crystal & space group & system & method & Co(II) ⁴T1(F) d–d band energy [eV] & E(⁴T_1(P)) of Co²⁺ [eV] \\
\hline
half-Heusler LiCdP & F-43m & ion: Co2+, site: Li & NEVPT2 & 0.92 & 2.38 \\